Computed values

r²SCAN+rVV10 run on tetragonal Ta₂B(001)/cubic SrO(100) stack (remark: this method failed a lab check: work of separation) finished: work of separation = 1.19 J/m²